compound & space group & system & theory & remark & result \\
\hline
Hf$_{3}$Pt$_{2}$NiAl$_{3}$(10$\bar{1}$0) surface & P$\bar{6}$2m & 6.1 Å thick & PBEsol+DMFT & - & maximum long-time d-shell magnetic moment in the paramagnetic phase 0.034 μ_B; highest instantaneous on-site magnetic moment of the d electrons 0.994 μ_B; quasiparticle mass enhancement 1.014 \\
Ti$_{4}$Cu$_{3}$Ag$_{3}$ & Amm2 & - & PBEsol+DMFT & not the ground state & maximum long-time d-shell magnetic moment in the paramagnetic phase 0.551 μ_B; highest instantaneous on-site magnetic moment of the d electrons 1.756 μ_B; quasiparticle mass enhancement 1.541 \\
CuSeO$_{4}$ & C2/c & neutral missing Se atom (VSe), 36-atom supercell & PBEsol+DMFT & - & maximum long-time d-shell magnetic moment in the paramagnetic phase 0.860 μ_B; highest instantaneous on-site magnetic moment of the d electrons 0.943 μ_B \\
CdVO3 & Pnma & - & PBEsol+DMFT & - & maximum long-time d-shell magnetic moment in the paramagnetic phase 0.998 μ_B; highest instantaneous on-site magnetic moment of the d electrons 1.583 μ_B \\
ScZnCrO4 & Imma & - & PBEsol+DMFT & - & maximum long-time d-shell magnetic moment in the paramagnetic phase 2.905 μ_B; highest instantaneous on-site magnetic moment of the d electrons 3.049 μ_B \\
NbW$_{2}$(010) surface & Cmmm & 13.5 Å thick & PBEsol+DMFT & - & maximum long-time d-shell magnetic moment in the paramagnetic phase 0.070 μ_B; highest instantaneous on-site magnetic moment of the d electrons 1.730 μ_B; quasiparticle mass enhancement 1.034 \\
Fe$_{4}$NiGa$_{2}$ & C2/m & - & PBEsol+DMFT & - & maximum long-time d-shell magnetic moment in the paramagnetic phase 1.934 μ_B; highest instantaneous on-site magnetic moment of the d electrons 2.397 μ_B \\
V$_{5}$S$_{4}$(101) surface & I4/m & 5.9 Å thick & PBEsol+DMFT & - & maximum long-time d-shell magnetic moment in the paramagnetic phase 0.654 μ_B; highest instantaneous on-site magnetic moment of the d electrons 2.036 μ_B; quasiparticle mass enhancement 1.510 \\
Mn$_{4}$N & Pm$\bar{3}$m & - & PBEsol+DMFT & - & maximum long-time d-shell magnetic moment in the paramagnetic phase 2.980 μ_B; highest instantaneous on-site magnetic moment of the d electrons 3.343 μ_B \\
Nb$_{2}$MoGa$_{2}$(101) surface & P4/mbm & 6.2 Å thick & PBEsol+DMFT & - & maximum long-time d-shell magnetic moment in the paramagnetic phase 0.152 μ_B; highest instantaneous on-site magnetic moment of the d electrons 1.812 μ_B \\
BaPd2Sb2 & - & (100) film, about 7 Å thick, with Pt for the outermost Pd & PBEsol+DMFT & - & maximum long-time d-shell magnetic moment in the paramagnetic phase 0.018 μ_B; highest instantaneous on-site magnetic moment of the d electrons 0.686 μ_B; quasiparticle mass enhancement 1.004 \\
VCrPt$_{6}$ & P4/mmm & - & PBEsol+DMFT & - & maximum long-time d-shell magnetic moment in the paramagnetic phase 3.800 μ_B; highest instantaneous on-site magnetic moment of the d electrons 3.977 μ_B \\
MgCr6P4 & P-6m2 & neutral P vacancy (9-fold site), 33-atom cell & PBEsol+DMFT & - & maximum long-time d-shell magnetic moment in the paramagnetic phase 0.946 μ_B; highest instantaneous on-site magnetic moment of the d electrons 2.150 μ_B \\
Nb$_{5}$V$_{2}$CN$_{6}$ & P3m1 & - & PBEsol+DMFT & - & maximum long-time d-shell magnetic moment in the paramagnetic phase 0.099 μ_B; highest instantaneous on-site magnetic moment of the d electrons 1.691 μ_B \\
InFe$_{3}$Ir$_{4}$O$_{14}$ & R$\bar{3}$m & - & PBEsol+DMFT & not the ground state & maximum long-time d-shell magnetic moment in the paramagnetic phase 4.749 μ_B; highest instantaneous on-site magnetic moment of the d electrons 4.777 μ_B \\
CrMn5Fe2 & I4/mmm & neutral Cr vacancy, 32-atom cell & PBEsol+DMFT & - & maximum long-time d-shell magnetic moment in the paramagnetic phase 3.278 μ_B; highest instantaneous on-site magnetic moment of the d electrons 3.518 μ_B \\